Computed values

Formula, Symmetry, Theory, HSE06 coherence fraction κ_C/(κ_P + κ_C) at 300 K [%], Ratio of maximum to minimum directional lattice thermal conductivity at 300 K from the Boltzmann transport equation with HSE06, "HSE06-BTE phonon thermal conductivity at 300 K, minimised over all directions [W m⁻¹ K⁻¹]", Average frequency-normalised phonon broadening at 300 K at the HSE06 level [%], Orientationally averaged κ_ph at T = 300 K from the BTE with HSE06 force constants [W m⁻¹ K⁻¹]
IrSb₂, P2₁/c, Boltzmann equation in the hybrid HSE06, 0.33, 1.24, 19.21, 0.2, 21.95
O₅Sc₂Ti, Cmc2₁, Boltzmann equation in the hybrid HSE06, 6.97, 1.24, 7.99, 2.2, 9.17
Mg2AsN3, Cmc21, Boltzmann equation in the hybrid HSE06, 0.64, 1.26, 40.41, 0.6, 44.51
BaCu₂O₂, I4₁/amd, Boltzmann equation in the hybrid HSE06, 13.1, 1.54, 1.81, 5.0, 2.46